Computed values

unsupported 6-cation-layer ZrO2 (110) slab cleaved from the tetragonal P42/nmc phase, indexed on a 3.6 × 3.6 × 5.2 Å cell, with 1 × (O replaced by 2 F) on each face per 26 Å² cell by r²SCAN+rVV10 (remark: not checked against measurements; it may have no barrier to the lower form; only metastable) → interlayer spacing between cation layers 1 and 2 (numbered from the surface with the higher vacuum level) 2.596 Å, interlayer spacing between cation layers 2 and 3 (numbered from the surface with the higher vacuum level) 2.542 Å, interlayer spacing between cation layers 3 and 4 (numbered from the surface with the higher vacuum level) 2.552 Å, interlayer spacing between cation layers 4 and 5 (numbered from the surface with the higher vacuum level) 2.540 Å, interlayer spacing between cation layers 5 and 6 (numbered from the surface with the higher vacuum level) 2.604 Å
gas-phase dissociative ionization e⁻ + Si(OMe)3(OtBu) → Si(OMe)3 + OtBu⁺ (rearranged) + 2 e⁻ by B2GP-PLYP-D3(BJ)//ωB97X-D3(BJ) (remark: not checked against measurements) → thermochemical threshold Eth(0 K) 11.25 eV
hydroxylated α-Al2O3(0001), with 15.3 bridging OH per nm², F atom (in F4Mo; bonded to Mo; accepting an H bond from O; one of 4 alike) of the adsorbed product of the step O-H* + O-MoF5* → (O)2MoF4* + HF (earlier: MoF6 binds at O-H and loses F as HF), coverage 0.73 per nm² by PBEsol ΔSCF on r²SCAN+rVV10 geometries (remark: its lab check passed, but had no case like this; the product may have lower forms) → binding energy Eb of the fluorine 1s level with respect to the vacuum level of the surface without adsorbates (calibrated to one measured line) 688.23 eV
triclinic MoCl5 in P-1 by rev-vdW-DF2 (remark: not checked against measurements; has imaginary modes; open d shells are described poorly without a U) → enthalpy of formation at 298 K from solid Mo and Cl2 gas at 1 bar (harmonic approximation) -0.974 eV per atom
alpha-GaN, substitutional Ge on the N site, net spin 0 μB at charge +5 and 1 μB at charge +4, in a metastable form at charge +4 by HSE06 hybrid DFT (remark: it has rearranged away from the named sites; the same atoms are lower as another defect; one charge is never the lowest (negative U); an unsure charge correction; such values missed their lab check) → ΔE_rel at q = +5, initial geometry q = +4 1.21 eV, HR factor, q = +5, starting at the q = +4 geometry 41, ħΩ (charge +5, +5/+4 configuration coordinate) 27 meV, ħΩ (charge +4, +5/+4 configuration coordinate) 29 meV
reaction [In(H2O)6]³⁺ + H2P2O7²⁻ ⇌ [In(H2P2O7)(H2O)5]⁺ + H2O in aqueous solution, ligand, in any protonation state: pyrophosphate by LC-ωPBE-D3(BJ)/SMD//B3LYP-D4 with no outer waters (remark: the same calculation in ωB97M-V/SMD missed its lab check; the method's mean absolute error on like measurements is 8.8 log units) → log₁₀ K_bind (25 °C) 18.2
(In, Ta)-codoped t-Hf0.5Zr0.5O2 (P42/nmc) with dopants on 12.5% and 12.5% of cation sites, respectively, stress-free, one quasi-random Hf12Zr12In4Ta4O64 cell by r²SCAN+rVV10 (remark: not checked against measurements; the tetragonal cell is distorted, and is tetragonal only on average) → VRH bulk modulus 170 GPa, Hill average of the shear modulus, μH 54 GPa
clean Si(100)-p(2×2) with buckled dimers, Si atom (in H2ISi; bonded to 2 H and I, and to Si of the surface) of reacted SiH2I2 (split into H2ISi (on Si) and I (on Si)), coverage 0.85 per nm² by r²SCAN ΔSCF on r²SCAN+rVV10 geometries (remark: not checked against measurements; other products may be lower) → ΔEB(Si 2p3/2), initial-state part (vs. Si bound to 2 H and 2 I in gas-phase SiH2I2) 0.07 eV
bare TiN(100), surface Ti atom (bonded to 5 N, and to O of the adsorbate; 0.1 Å below the adsorbate-free surface's top heavy atom; one of 2 alike) beside intact adsorbed hexafluoroacetylacetone (enol), coverage 0.86 per nm² by PBEsol ΔSCF on r²SCAN+rVV10 geometries (remark: its lab check passed, but had no case like this; its calibration, in a metal, may not carry over; at best metastable, as a reacted form is lower) → Fermi-referenced Ti 2p3/2 XPS binding energy calibrated to a single measured peak 454.97 eV
F-covered Ir(111) (1.0 F atoms per nm² on the terrace), etch step *Ir + *F → IrF(g) (the Ir is an adatom, and takes F from the terrace), 1.02 nm² cell by rev-vdW-DF2//r²SCAN+rVV10 (remark: not checked against measurements; the open-shell product is less sure) → desorption energy of the gaseous product from its lowest adsorbed form found 6.25 eV
rutile-phase TiO2 doped substitutionally with 1 Al in place of Ti and interstitially with 1 H per 8 formula units, lowest arrangement found, (110) film clamped to the lattice of RuO2, space group P1, the ideal rutile cell's axes a ≤ b by DFT-LDA (remark: the same calculation in r2SCAN+rVV10 missed its lab check; the cell is polar, so this may be a frozen ferroelectric's response; r2SCAN+rVV10 missed a lab check of how strain shifts anatase's soft mode; undoped rutile TiO2 comes out much too soft) → soft-mode frequency along the a axis 58 cm⁻¹, soft phonon frequency for polarization along b 58 cm⁻¹, soft-mode frequency (E ∥ c) 58 cm⁻¹, soft-mode dielectric strength normalised to the sum over all polar phonons (E ∥ a) 0.12, soft-mode fraction of the ionic dielectric constant along b 0.15, fraction of the c-axis ionic permittivity due to the soft mode 0.20
6R-CaGe2, r2SCAN structure by DFT (PBEsol) → resistivity–mean free path product for transport along a, constant-λ approximation 60.4 ×10⁻¹⁶ Ω m², ρλ along the c axis at constant λ 91.1 ×10⁻¹⁶ Ω m², ρλ product (constant mean free path, from the direction-averaged conductivity) 68.1 ×10⁻¹⁶ Ω m²
oxygen-deficient Mg-doped rutile TiO2 (2 Ti-site Mg and 2 O vacancies in 8 f.u.), lowest arrangement found, stress-free, space group P1 by HSE06 on r²SCAN+rVV10 geometries (remark: not checked against measurements; the rutile cell is probably only metastable) → calculated E_gap 4.22 eV
hydroxylated monoclinic HfO2(-111), with 2.3 terminal OH and 2.3 bridging OH per nm², reaction O-H* + Hf(NEtMe)4 → O-Hf(NEtMe)3* + HNEtMe (first ligand exchange), 1.31 nm² cell by rev-vdW-DF2//r²SCAN+rVV10 (remark: not checked against measurements; includes a rearrangement after desorption) → energy cost of desorbing the gaseous product from the surface -0.19 eV
clean (110) surface of tungsten, surface W atom (bonded to 10 W, and to Cl of the adsorbate; level with the adsorbate-free surface's top heavy atom; one of 5 alike) beside reacted Si2Cl6 (split into ClSi (on W), Cl2Si (on W) and 3 × Cl (on W)), coverage 0.88 per nm² by r²SCAN ΔSCF on r²SCAN+rVV10 geometries (remark: its lab check passed, but had no case like this; other products may be lower) → Fermi-referenced W 4f7/2 XPS binding energy calibrated to a single measured peak 31.21 eV, EB(W 4f7/2) − EB(substrate W 4f7/2) -0.18 eV, initial-state component of the W 4f7/2 binding energy shift with respect to the substrate line 0.01 eV, final-state relaxation term in BE(W 4f7/2) − BE(substrate W 4f7/2) -0.19 eV
amorphous In-Ga-Zn oxide (In:Ga:Zn = 4:2:3), O atom (neighbours Ga at 1.96 Å (which has 5 O), Ga at 2.10 Å (5 O), In at 2.22 Å (6 O)), defect-free, quenched sample 1, 1 eV broadening, energy scale calibrated to ZnO's measured peak by LAK with a full core hole on r²SCAN geometries (remark: not checked against measurements; a learned potential made the glass) → O K-edge XAS peak cross-section (1st of 2 peaks) 1.28 Mb, X-ray absorption cross-section σ at the 2nd of 2 O K-edge peaks 0.83 Mb